Calculated properties

[r2SCAN] RbInGeBr6 (P312): density ρ = 3.721 g/cc, mean nearest-neighbour (NN) spacing = 2.795 Å, unit-cell edge length a = 7.130 Å, cell length c = 7.626 Å, mean bond length between the In site and its 6 nearest neighbours = 2.699 Å
[HSEsol] NiAs-type niobium monosulfide (P63/mmc): calculated bandgap energy = 0.00 eV
[r2SCAN] LaPtSbO6 (P312), +1.6% biaxial strain in the (0001) plane: unit-cell edge length a = 5.358 Å, cell length c = 5.109 Å, density ρ = 7.213 g/cc, mean nearest-neighbour (NN) spacing = 2.060 Å, shortest O–X distance (X in the first shell) = 2.009 Å, longest O–X distance (X = first-shell neighbor) = 2.027 Å
[r2SCAN] AgNbWAl9 (Fmm2): ΔEf = -0.15 eV atom⁻¹